First-principles data

Formula; Symmetry; Case; Functional; Result
PBr3 (phosphorus tribromide); P63; +0.5% isotropic strain within the (0001) plane; rev-vdW-DF2; "energy relative to the unstrained cell -0.028 meV/atom; mean in-plane stress, positive in tension 0.061 GPa"
Co2ZrSi2; I4/mmm; +3% isotropic strain within the (001) plane; PBEsol; "density of states at the Fermi level 0.726 states/eV per atom; energy relative to the unstrained cell 23.99 meV/atom; mean in-plane stress, positive in tension 8.823 GPa"